Computed values

[r2SCAN meta-GGA] rhombohedral Mg₁₅Sr₂Zn₂ [R-3m]: main component Vzz of the EFG tensor at Sr = 0.51 ×10²¹ V/m², quadrupole asymmetry parameter for strontium = 0.00, Sr quadrupolar coupling constant CQ (absolute value) = 3.75 MHz, highest NQR transition frequency for Sr = 0.625 MHz, main component Vzz of the EFG tensor at Zn = -1.20 ×10²¹ V/m², quadrupole asymmetry parameter for zinc = 0.00
[r2SCAN meta-GGA] tetragonal Ga₂Ru₃Ta [P4/mmm]: main component Vzz of the EFG tensor at Ta = 11.8 ×10²¹ V/m², quadrupole asymmetry parameter for tantalum = 0.00, Ta quadrupolar coupling constant CQ (absolute value) = 907 MHz, highest NQR transition frequency for Ta = 194 MHz, main component Vzz of the EFG tensor at Ga = -0.88 ×10²¹ V/m², quadrupole asymmetry parameter for gallium = 0.00
[r²SCAN+rVV10] monoclinic AuSbTe [C2/c]: main component Vzz of the EFG tensor at Sb = -15.4 ×10²¹ V/m², quadrupole asymmetry parameter for antimony = 0.99, Sb quadrupolar coupling constant CQ (absolute value) = 202 MHz, highest NQR transition frequency for Sb = 53.7 MHz, main component Vzz of the EFG tensor at Te = 24.4 ×10²¹ V/m², quadrupole asymmetry parameter for tellurium = 0.77
[r2SCAN meta-GGA] Y2PdGa [Amm2]: main component Vzz of the EFG tensor at Pd = 12.2 ×10²¹ V/m², quadrupole asymmetry parameter for palladium = 0.06, Pd quadrupolar coupling constant CQ (absolute value) = 195 MHz, highest NQR transition frequency for Pd = 58.4 MHz, main component Vzz of the EFG tensor at Ga = 6.50 ×10²¹ V/m², quadrupole asymmetry parameter for gallium = 0.19
[r2SCAN meta-GGA] rhombohedral GePd₂Sr [R-3m]: main component Vzz of the EFG tensor at Sr = -7.66 ×10²¹ V/m², quadrupole asymmetry parameter for strontium = 0.00, Sr quadrupolar coupling constant CQ (absolute value) = 56.5 MHz, highest NQR transition frequency for Sr = 9.41 MHz, main component Vzz of the EFG tensor at Pd = 9.68 ×10²¹ V/m², quadrupole asymmetry parameter for palladium = 0.00
[r2SCAN meta-GGA] Sc10Si3As3 [P-62m]: main component Vzz of the EFG tensor at Si = 2.80 ×10²¹ V/m², quadrupole asymmetry parameter for silicon = 0.14, main component Vzz of the EFG tensor at As = 6.61 ×10²¹ V/m², quadrupole asymmetry parameter for arsenic = 0.17, As quadrupolar coupling constant CQ (absolute value) = 49.7 MHz, highest NQR transition frequency for As = 25.0 MHz
[r²SCAN+rVV10] triclinic AuCl₂S₂Se₄ [P-1]: main component Vzz of the EFG tensor at S = -27.0 ×10²¹ V/m², quadrupole asymmetry parameter for sulfur = 0.42, S quadrupolar coupling constant CQ (absolute value) = 45.3 MHz, highest NQR transition frequency for S = 23.3 MHz, main component Vzz of the EFG tensor at Cl = 18.1 ×10²¹ V/m², quadrupole asymmetry parameter for chlorine = 0.04
[r²SCAN+rVV10] monoclinic Cr₃RbTe₅ [C2/m]: main component Vzz of the EFG tensor at Rb = -3.65 ×10²¹ V/m², quadrupole asymmetry parameter for rubidium = 0.72, Rb quadrupolar coupling constant CQ (absolute value) = 11.8 MHz, highest NQR transition frequency for Rb = 6.37 MHz
[r²SCAN+U] cubic O₈Pa₃Pu [Pm-3m]: main component Vzz of the EFG tensor at O = -0.68 ×10²¹ V/m², quadrupole asymmetry parameter for oxygen = 0.15, O quadrupolar coupling constant CQ (absolute value) = 0.422 MHz, highest NQR transition frequency for O = 0.126 MHz
[r2SCAN meta-GGA] NbCu2Zn [P4/mmm]: main component Vzz of the EFG tensor at Nb = -2.56 ×10²¹ V/m², quadrupole asymmetry parameter for niobium = 0.00, Nb quadrupolar coupling constant CQ (absolute value) = 19.8 MHz, highest NQR transition frequency for Nb = 3.30 MHz, main component Vzz of the EFG tensor at Cu = -0.17 ×10²¹ V/m², quadrupole asymmetry parameter for copper = 0.00
[r²SCAN+rVV10] tetragonal Bi₂Ca₂SSc₂ [I4/mmm]: main component Vzz of the EFG tensor at Ca = -2.34 ×10²¹ V/m², quadrupole asymmetry parameter for calcium = 0.00, Ca quadrupolar coupling constant CQ (absolute value) = 2.31 MHz, highest NQR transition frequency for Ca = 0.495 MHz, main component Vzz of the EFG tensor at Sc = -6.57 ×10²¹ V/m², quadrupole asymmetry parameter for scandium = 0.37
[r²SCAN+rVV10] orthorhombic AuCsTe [Pmma]: main component Vzz of the EFG tensor at Cs = 5.14 ×10²¹ V/m², quadrupole asymmetry parameter for cesium = 0.97, Cs quadrupolar coupling constant CQ (absolute value) = 0.426 MHz, highest NQR transition frequency for Cs = 0.082 MHz, main component Vzz of the EFG tensor at Te = -36.0 ×10²¹ V/m², quadrupole asymmetry parameter for tellurium = 0.48
[r2SCAN meta-GGA] Li2PrCoH8 [P-3m1]: main component Vzz of the EFG tensor at Li = 0.042 ×10²¹ V/m², quadrupole asymmetry parameter for lithium = 0.00, Li quadrupolar coupling constant CQ (absolute value) = 0.040 MHz, highest NQR transition frequency for Li = 0.020 MHz, main component Vzz of the EFG tensor at Co = 2.57 ×10²¹ V/m², quadrupole asymmetry parameter for cobalt = 0.00
[r2SCAN meta-GGA] Nb2Ni2Sn [Cmmm]: main component Vzz of the EFG tensor at Nb = -5.42 ×10²¹ V/m², quadrupole asymmetry parameter for niobium = 0.04, Nb quadrupolar coupling constant CQ (absolute value) = 42.0 MHz, highest NQR transition frequency for Nb = 6.99 MHz, main component Vzz of the EFG tensor at Ni = -3.38 ×10²¹ V/m², quadrupole asymmetry parameter for nickel = 0.86
[r2SCAN meta-GGA] monoclinic Ag₂BaF₈Hf [P2/m]: main component Vzz of the EFG tensor at Hf = 27.9 ×10²¹ V/m², quadrupole asymmetry parameter for hafnium = 0.09, Hf quadrupolar coupling constant CQ (absolute value) = 2272 MHz, highest NQR transition frequency for Hf = 486 MHz
[r²SCAN+rVV10] monoclinic Cl₆InLaTl₂ [P2₁/c]: main component Vzz of the EFG tensor at In = 2.32 ×10²¹ V/m², quadrupole asymmetry parameter for indium = 0.54, In quadrupolar coupling constant CQ (absolute value) = 43.3 MHz, highest NQR transition frequency for In = 7.04 MHz
[r²SCAN+rVV10] orthorhombic CH₆Br₃CaN₃ [Pnma]: main component Vzz of the EFG tensor at Ca = 0.99 ×10²¹ V/m², quadrupole asymmetry parameter for calcium = 0.83, Ca quadrupolar coupling constant CQ (absolute value) = 0.979 MHz, highest NQR transition frequency for Ca = 0.194 MHz, main component Vzz of the EFG tensor at C = 2.75 ×10²¹ V/m², quadrupole asymmetry parameter for carbon = 0.02
[r2SCAN meta-GGA] orthorhombic B₄Mn₂Nb [Immm]: main component Vzz of the EFG tensor at Nb = -4.00 ×10²¹ V/m², quadrupole asymmetry parameter for niobium = 0.69, Nb quadrupolar coupling constant CQ (absolute value) = 30.9 MHz, highest NQR transition frequency for Nb = 4.95 MHz, main component Vzz of the EFG tensor at Mn = -2.76 ×10²¹ V/m², quadrupole asymmetry parameter for manganese = 0.45
[r2SCAN meta-GGA] Ca2AgAu [P21/m]: main component Vzz of the EFG tensor at Ag = 5.65 ×10²¹ V/m², quadrupole asymmetry parameter for silver = 0.82
[r²SCAN+rVV10] rhombohedral CH₆F₆N₃P [R-3m]: main component Vzz of the EFG tensor at N = -9.01 ×10²¹ V/m², quadrupole asymmetry parameter for nitrogen = 0.27, N quadrupolar coupling constant CQ (absolute value) = 4.45 MHz, highest NQR transition frequency for N = 3.65 MHz
[r2SCAN meta-GGA] rhombohedral AgCu₂GaSc₄ [R-3m]: main component Vzz of the EFG tensor at Cu = 0.05 ×10²¹ V/m², quadrupole asymmetry parameter for copper = 0.00, Cu quadrupolar coupling constant CQ (absolute value) = 0.245 MHz, highest NQR transition frequency for Cu = 0.123 MHz, main component Vzz of the EFG tensor at Ag = -1.66 ×10²¹ V/m², quadrupole asymmetry parameter for silver = 0.00
[r2SCAN meta-GGA] monoclinic B₂Na₂O₇U [C2/c]: main component Vzz of the EFG tensor at Na = -0.62 ×10²¹ V/m², quadrupole asymmetry parameter for sodium = 0.50, Na quadrupolar coupling constant CQ (absolute value) = 1.57 MHz, highest NQR transition frequency for Na = 0.815 MHz, main component Vzz of the EFG tensor at U = 82.6 ×10²¹ V/m², quadrupole asymmetry parameter for uranium = 0.40
[r2SCAN meta-GGA] ZrMo2O8 [Pmn21]: main component Vzz of the EFG tensor at Zr = 1.09 ×10²¹ V/m², quadrupole asymmetry parameter for zirconium = 0.12, Zr quadrupolar coupling constant CQ (absolute value) = 4.63 MHz, highest NQR transition frequency for Zr = 1.38 MHz
[r2SCAN meta-GGA] Ca2NiGa2 [C2/m]: main component Vzz of the EFG tensor at Ni = 1.44 ×10²¹ V/m², quadrupole asymmetry parameter for nickel = 0.32, Ni quadrupolar coupling constant CQ (absolute value) = 5.65 MHz, highest NQR transition frequency for Ni = 2.87 MHz